DFT results

orthorhombic HfAu3 (space group No. 59), with lattice parameters ordered a < b by PBEsol (remark: not checked against measurements) -> Fermi surface area (both spin channels included) 21.5 Å⁻², average carrier speed at the Fermi level 6.28 ×10⁵ m/s, N(E_F) 0.397 states/(eV atom)
orthorhombic TaIr (space group No. 51) by HSE06 (remark: not checked against measurements; the lattice has imaginary phonons at 295 K in one or more functionals) -> Fermi surface area (both spin channels included) 33.7 Å⁻², average carrier speed at the Fermi level 6.09 ×10⁵ m/s, N(E_F) 0.606 states/(eV atom)